Calculated properties

crystal	system	theory	e²Qq/h of ¹¹⁵In [MHz]	spin-up minus spin-down electron count in the atom's Voronoi cell [electrons]
cubic In2O3	Pd replacing In, charge 0, spin 1/2, on the In site with 6 O at a mean 2.18 Å, about Ci symmetry, nucleus: In with 6 O at 2.13 to 2.23 Å, 3.32 Å from the atom with the most spin, mean of 2 alike	DD-PBE0 on HSE06 geometries	124	0.000